Simulation summary

Co-Ir-Al compound CoIrAl2 (I4/mmm), with the lattice vectors of CoNiAl2; r2SCAN meta-GGA; reflectance R at λ = 589 nm: 50.64 %; refractive index at 589 nm: 2.970; 589 nm extinction coefficient: 2.882; refractive index at 193 nm: 2.461; 193 nm extinction coefficient: 1.291
Mn3AuN (P-4m2), +3% biaxial strain in the (110) plane; OFR2; reflectance R at λ = 589 nm: 46.33 %; refractive index at 589 nm: 3.113; 589 nm extinction coefficient: 2.507; refractive index at 193 nm: 1.395; 193 nm extinction coefficient: 1.935
Sc2Cu2Al (P4/mbm); r2SCAN meta-GGA; reflectance R at λ = 589 nm: 56.85 %; refractive index at 589 nm: 2.628; 589 nm extinction coefficient: 3.347; refractive index at 193 nm: 1.404; 193 nm extinction coefficient: 1.949
titanium tin molybdenum sulfide Ti2SnMoS8 (Pmm2), with the lattice vectors of Ti2VMoS8; rev-vdW-DF2; reflectance R at λ = 589 nm: 33.99 %; refractive index at 589 nm: 2.861; refractive index at 193 nm: 1.724; 193 nm extinction coefficient: 2.236
CaTiSe3 (Pm-3m); r2SCAN meta-GGA; reflectance R at λ = 589 nm: 62.42 %; refractive index at 589 nm: 2.062; 589 nm extinction coefficient: 3.546; refractive index at 193 nm: 1.618; 193 nm extinction coefficient: 1.071
ScB3N4 (P-43m), P-42m site ordering; HSE06+BSE; reflectance R at λ = 589 nm: 17.99 %; refractive index at 589 nm: 2.473
Zn2CuGaSe4 (Amm2); DFT (PBEsol); reflectance R at λ = 589 nm: 27.14 %; refractive index at 589 nm: 3.036; 589 nm extinction coefficient: 0.615; refractive index at 193 nm: 1.748; 193 nm extinction coefficient: 2.432
H2Ca2O3 (P-3m1), -0.8% uniaxial strain along [11-20]; HSE06+BSE; reflectance R at λ = 589 nm: 8.758 %; refractive index at 589 nm: 1.841